DFT results

compound, space group, system, theory, remark, result
SiH2(CH2CH3)(N(CH3)2) + ZnH(C2H5) product channel of the gas-phase SiH3N(CH3)2 + Zn(C2H5)2 reaction, -, -, ωB97X-D3(BJ), -, "singlet TS entropy relative to isolated reactants (T = 298 K, p = 1 bar) -206.4 J/(mol K); ZPE correction to the singlet barrier height measured from the isolated reactants 5.1 kJ/mol"
"Cu/Pd(2 ML)/W(110) (single adatom, pseudomorphic film)", -, -, r2SCAN+rVV10, the added element's arrangement is assumed, energy change on swapping places with a surface atom 0.382 eV
bare C54-TiSi2(001), -, "HfCl4 adsorbed on a full inhibitor layer of 3-hexyne (bound by hexyne → C6H9* + H*; 2.6 per nm²), less one molecule per cell,, 1.57 nm² cell", optB88-vdW//r2SCAN+rVV10, not checked against measurements; the slab has a lower form, "adsorption energy for molecular (undissociated) adsorption, negative if favorable -3.13 eV"
bare TiN(100) surface, -, "reaction [C5H9O2]* + Ru(EtCp)2 → EtCp* + [C5H9O2]Ru(EtCp)* (Ru(EtCp)2 = bis(ethylcyclopentadienyl)ruthenium) at a full inhibitor layer of pivalic acid (bound by tBuCOOH → C5H9O2* + ½ H2; 3.9 per nm²), less one molecule per cell,, 1.78 nm² periodic slab model", r2SCAN+rVV10, "not checked against measurements; a lower path may exist; a structure isn't fully relaxed; from a constrained structure, not a true saddle", TS energy relative to separated reactants 6.71 eV
bare molybdenum(110), -, "(dimethylamino)dimethyl(3,3,3-trifluoropropyl)silane adsorbed, 1.12 nm² periodic slab model", RPBE//r2SCAN+rVV10, not checked against measurements, "adsorption energy for molecular (undissociated) adsorption, negative if favorable 0.70 eV"
3C-SiC, F-43m, "B on C's site, 3C polytype, charge +1, spin 1, about C3v symmetry, nucleus: B with 4 Si at 1.93 to 2.02 Å, part of the defect and with the most spin", DFT-HSE06, the ground state is unsure; in a test radical the isotropic part was over 25% off the all-electron value, a_iso(¹¹B) 5.20 MHz; b(¹¹B) (A∥ = a + 2b) -11.3 MHz
a-SiO2 with 4.1 surface OH sites per nm², -, "band of the bend of SiH bonded to two Cl and O (mixed with the skeletal bend at SiH bonded to two Cl and O; the higher in wavenumber of 2 such; one mode per cell) at the reacting site after the step O-H* + SiHCl3 → O-SiHCl2* + HCl, slab model with a cell area of 1.5 nm²", DFT-PBEsol, "not checked against measurements; one small patch, and a learned potential made the glass; the product may have lower forms; rough, from few k-points", sum of the two in-plane components of the infrared intensity per cell 150 km/mol
"Rh_5 on Si(111) terminated with 1 ML CH3, counted as one CH3 per top Si atom", -, "lowest-energy structure found, unreacted with the surface", rev-vdW-DF2, the same calculation in r2SCAN+rVV10 missed its lab check; may include a change of the surface itself, E_form per atom (vs. bulk metal) 2.68 eV; mean adsorption energy per atom relative to free atoms (positive = exothermic) 3.43 eV